Simulation summary

Zn₂NiSc₃ (P4/mmm, no. 123) was studied in r2SCAN meta-GGA, where its ΔSC equals 0.099 meV, its London length λL equals 50 nm, its coherence length ξ equals 680 nm, its electronic specific heat coefficient γ including electron-phonon enhancement equals 14 mJ/(K² mol of formula units), its Fermi-level density of states g(EF) summed over spin equals 0.68 per eV per atom and its plasma frequency equals 4.8 eV.
CaAuSn (Imm2) was studied in r2SCAN meta-GGA, where its ΔSC equals 0.047 meV, its London length λL equals 68 nm, its coherence length ξ equals 1700 nm, its electronic specific heat coefficient γ including electron-phonon enhancement equals 3.7 mJ/(K² mol of formula units), its Fermi-level density of states g(EF) summed over spin equals 0.37 per eV per atom and its plasma frequency equals 3.5 eV.
ScTe4 (P4/mcc) was studied in r2SCAN meta-GGA, where its ΔSC equals 0.31 meV, its spread in the pairing gap Δ equals 23 %, its London length λL equals 84 nm, its coherence length ξ equals 220 nm, its electronic specific heat coefficient γ including electron-phonon enhancement equals 7.8 mJ/(K² mol of formula units) and its Fermi-level density of states g(EF) summed over spin equals 0.40 per eV per atom.